Calculated properties

r2SCAN gives an O atom (bonded to 1 In, 2 Ga and 1 Zn at 1.84 to 2.27 Å) in amorphous indium gallium zinc oxide with an atomic ratio of In:Ga:Zn = 1:4:1 (undefected host, quenched structure no. 5) (remark: such values missed their lab check; a learned potential made the glass) a nuclear quadrupole coupling constant C_Q of ¹⁷O of -2.84 MHz and a η (EFG) of 0.56. r2SCAN gives a Zn atom (bonded to 5 O; 3.69 Å from the defect) at an O vacancy (charge 0; the missing O was bonded to 2 In and 2 Zn; nearest metals In at 1.5 Å, Zn at 2.0 Å, In at 2.5 Å, Zn at 2.5 Å and Zn at 3.3 Å) in amorphous InZnO_x (In/Zn = 1/5) (remark: such values missed their lab check; a learned potential made the glass; includes a lasting rearrangement of the glass) a QCC C_Q for Zn-67 of -22.3 MHz and a η (EFG) of 0.81. HSE06 predicts that interstitial W in 1T-HfS2 [P-3m1] (with the pure elements as reservoirs) (remark: a lower state may be missing; a hybrid suits this metal reservoir poorly; not checked against measurements) has a formation energy (charge 0, Fermi level at VBM) of 2.45 eV. LAK ΔSCF on r2SCAN geometries predicts that an added N atom (bonded to 1 Al at 1.84 Å, 2 Hf at 2.04 to 2.10 Å and 1 Ti at 2.44 Å; 1.6 Å into the amorphous HfO2 from the electrode's outer plane) at N on O's site (1.6 Å into the amorphous HfO2 from the electrode's outer plane) in a stack of amorphous HfO2 layer between (001)-oriented Ti3AlC electrodes (remark: atoms' shifts narrowly missed their lab check; one small model of the interface; the stack's own moments are left out; the oxide's binding energies are probably too high) has a N 1s XPS peak position in binding energy (E_F = 0, calibrated to one measured peak) of 396.03 eV. PBEsol on r2SCAN geometries gives Pt migration by the vacancy mechanism in TaN [P-6m2] (on N's site, paired with a vacancy of N) (remark: not checked against measurements; an upper bound; activation energies built on it missed their lab check) an E_m in the (001) plane of 4.09 eV, an upper bound on the migration barrier for three-dimensional diffusion of 4.45 eV and a maximum saddle-point energy of the dopant-moving jumps, with the lowest dopant–vacancy pair as zero of 1.29 eV. HISS gives Re on Mo's site in 2H-MoS2 [P63/mmc] (net spin 0 μB at charge +1 and 1 μB at charge 0) a ΔQ (+1/0) of 2.29 amu^½ Å and a maximum atomic displacement between charge states +1 and 0 of 0.12 Å. r2SCAN gives a pair made of a F interstitial and substitutional Pt in silicon-I (net spin moment: 0 μB for charge +1, 1 μB for charge 0, metastable defect configuration for charge +1) a ΔQ (+1/0) of 1.49 amu^½ Å and a maximum atomic displacement between charge states +1 and 0 of 0.09 Å. DD-PBE0 on HSE06 geometries gives K at the Ga position in monoclinic gallium(III) oxide (charge +2, spin 2, on the Ga site with 4 O at a mean 1.84 Å, about C1 symmetry, nucleus: O with 2 Ga at 1.97 to 1.99 Å and 1 K at 2.23 Å, with the most spin) (remark: a lower, rearranged state exists; the ground state is unsure) an isotropic hyperfine parameter a for ¹⁷O of -12.7 MHz, an electron–nuclear dipolar coupling constant T for ¹⁷O (A∥ = A_iso + 2T) of -33.0 MHz, a ¹⁷O nuclear quadrupole coupling e²Qq/h of -13.8 MHz and a Voronoi spin population of the atom of 0.862 electrons. r2SCAN gives a Ga atom (bonded to 4 O; 3.53 Å from the defect) at interstitial H (charge -1; as H on metal; nearest metals In at 1.8 Å, Ga at 2.5 Å, Ga at 2.7 Å, Ga at 2.9 Å and Ga at 3.0 Å) in amorphous In-Ga oxide (In:Ga = 1:5) (remark: not checked against measurements; a learned potential made the glass; usually not the lowest form at this charge; without the cell's charged background, about 0.2 eV higher per unit of positive charge; with the core hole its sign may differ) a Ga 1s XPS binding energy shift (initial-state approximation) referenced to the mean of all Ga sites in the defect-free film of -0.06 eV and an initial-state Ga 1s core-level binding energy shift relative to the same atom in the defect-free structure of 0.44 eV. HSE06 predicts that C interstitial near the nitrided SiO2–4H-SiC(11-20) interface (0.9 Å into the 4H-SiC from interface 2, bonded to 1 O at charge +2, bonded to 1 N + 3 Si at charge -2) (remark: one site in one model) has a net spin moment of the cell at charge +1 of 1 μ_B, a d(C–N), shortest bond of the C atom, q = +1 of 1.209 Å, an IAO atomic charge of C for the defect in charge state +1 of -0.23 e and a largest local magnetic moment by Hirshfeld analysis, on N, charge state +1 of 0.47 μ_B. PBE0-D3(BJ) on r2SCAN+rVV10 geometries predicts that the reaction Si-O + H2 → Si-H + H-O of one molecule with one Si-O bond in La2Si2O7 in the amorphous state (one representative site: d(Si–O) = 1.61 Å, attacked Si neighbors 4 O, leaving O neighbors 1 Si + 2 La, ∠Si–O–X = 100°, 143° from this bond) (remark: not checked against measurements; a learned potential made the glass; the search is unsure in glasses with a metal) has a reactant complex energy with respect to the isolated molecule and the empty glass of 0.62 eV. r2SCAN gives BP (F-43m) with C on 3.12% of the P sites (1.3×10²¹ cm⁻³) (periodic array of neutral dopants, at the undoped r2SCAN lattice, no spin-orbit coupling) (remark: the same calculation in HSE06 missed its lab check) an optical mass m_opt of the pristine host in the rigid-band approximation (RBA) at equivalent hole doping of 0.416 m_0 and an unscreened plasma energy E_p for an equal density of holes in the frozen band structure of the undoped crystal of 2.11 eV. r2SCAN on HSE06 geometries gives a pair made of In at the Sn position and Al at the Sn position in rutile tin dioxide (charge -1, spin 1/2, about Cs symmetry, nucleus: O with 1 Al at 2.06 Å, 1 Sn at 2.18 Å and 1 In at 2.31 Å, with the most spin) (remark: in a test radical the isotropic part was over 25% off the all-electron value) an isotropic hyperfine parameter a for ¹⁷O of -93.8 MHz and an electron–nuclear dipolar coupling constant T for ¹⁷O (A∥ = A_iso + 2T) of -115 MHz. HSE06-D3(BJ)//r2SCAN+rVV10 predicts that the reaction Zr* + 4 F* + 2 SiH4(g) → Zr vacancy + ZrH2F2(g) + 2 SiH3F(g) at a top Zr atom (originally bonded to 6 F) on β-ZrF4(-111) (1.80 nm² cell) (remark: r2SCAN+rVV10 missed its lab check on which materials etch) has an overall reaction energy per atom removed of 4.67 eV. PBEsol on HSE06 geometries gives a pair made of a N vacancy defect and Cd at the Ga position in wurtzite gallium nitride [P6_3mc, hexagonal] (charge +1, spin 1/2, about Cs symmetry, nucleus: Ga with 3 N at 1.89 Å, 3.24 Å from the atom with the most spin) (remark: this charge is never the stable one) an e²qQ/h for ⁶⁹Ga of 87.4 MHz and a Voronoi spin population of the atom of 0.101 electrons. r2SCAN ΔSCF on r2SCAN+rVV10 geometries gives a C atom (in C2H6N; bonded to 3 H and N; C-N 1.46 Å; one of 3 alike) of the adsorbed product of the step Hf(NMe2)3* → Hf(NMe2)2* + NMe2* (earlier: Hf(NMe2)4 dissociates at its bond to NMe2) on pristine TiN(100) (coverage 0.86 × 10¹⁴ cm⁻²) (remark: its lab check passed, but had no case like this; the program warned about the relaxation's electronic state; the product may have lower forms) a BE(C 1s) relative to the Fermi edge with single-line experimental calibration of 285.83 eV. DD-r2SCAN gives Ga on Hf's site next to a vacancy of O in HfZrO4 [Pc] (on the O site with 2 Hf + 1 Zr neighbours at a mean 2.11 Å, net spin 0 μB at charge -1 and 1 μB at charge -2) (remark: such values missed their lab check) a vertical absorption energy for exciting an electron from the defect at charge -2 to the conduction band of 1.76 eV. HSE06 gives Rh on Zr's site in monoclinic ZrO2 [P21/c] (charge -2, spin 1/2, about C1 symmetry, nucleus: Rh with 5 O at 2.02 to 2.19 Å, part of the defect and with the most spin) (remark: this charge is never the stable one) a Voronoi spin population of the atom of 0.818 electrons, a spin-up minus spin-down s occupation in the atom's PAW sphere of 0.004 electrons, a p-orbital spin population in the atom's PAW sphere of 0.003 electrons and a d-projected spin magnetization within the atom's PAW sphere of 0.786 electrons. PBEsol on r2SCAN geometries gives amorphous Cu50Ta50 with one Cu atom replaced by P (avg. over sites) (remark: not checked against measurements; a learned potential made the glass; only 1 site gave a value; sites were chosen for an easy hop of the host's atom) a binding energy to a neighboring Cu vacancy (positive = attractive) of 0.17 eV and an E_m into a neighbouring V_Cu of 1.66 eV. r2SCAN+rVV10//rev-vdW-DF2 gives Si3H8* → SiH3SiH2* + SiH3* on tetragonal WSi2(112) (Si-terminated) with 9.6 CO/nm² preadsorbed (cell cross-section 1.24 nm^2) (remark: the same calculation in rev-vdW-DF2 missed its lab check on clean surfaces' barriers; the surface itself rearranges; the layer rearranges into a lower form than its reference; the layer has a lower arrangement that the search missed; counts from the reactant's rearranged layer; the search may have missed a lower arrangement of the layer; may include a further rebuilding of the surface; the layer is metastable; a lower path may have been missed; no saddle, and the path may rise further) a barrier along the proposed path, relative to the adsorbed reactant of 2.92 eV. optB88-vdW//rev-vdW-DF2 gives the reaction Ti(CH3)2Cp2(g) + 2 SiHCl3(g) + 18 H2(g) → TiSi2(s) + 12 CH4(g) + 6 HCl(g) (remark: this method missed its lab check, putting depositions too far uphill) a ΔE_el for the reaction of -7.98 eV, a reaction free energy at 200 °C with each gas at 1 bar of -4.67 eV, a reaction free energy at 300 °C with each gas at 1 bar of -4.48 eV and a reaction free energy at 400 °C with each gas at 1 bar of -4.22 eV. r2SCAN+rVV10 predicts that the reaction O-H* + Sn(iPr)(NMe2)3 → O-Sn(iPr)(NMe2)2* + HNMe2 (first ligand exchange) on (101)-oriented alpha-cristobalite SiO2 with a silanol number of 4.9 OH/nm2 (all single silanols) (slab area 1.63 nm² per cell) (remark: this method missed its lab check on barriers; no saddle was found; the barrier from the intact adsorbed state is unknown) has a forward barrier relative to the initial state of the path of 0.00 eV. binary-encounter-Bethe (BEB) theory on G0W0 levels//ωB97X-D3(BJ) predicts that gaseous MoEtCl3 (name: trichloro(ethyl)molybdenum) (remark: not checked against measurements) has a total electron-impact ionization cross section at the peak of 21.5 Å² and an electron energy at which the ionization cross section peaks of 70 eV. r2SCAN+rVV10 on rev-vdW-DF2 geometries predicts that an ordered monolayer of the phosphonic acid C2H7O3P (R-PO(OH)2 → RPO3H* + ½ H2, R = ethyl) on adsorbate-free Ni(111) surface (remark: not checked against measurements; a small difference, which magnifies errors) has a grafting energy per additional molecule between grafting densities of 3.21 and 3.85 nm⁻² (negative = favourable) of -1.9 eV and a grafting energy per additional molecule between grafting densities of 3.85 and 4.81 nm⁻² (negative = favourable) of -2.2 eV.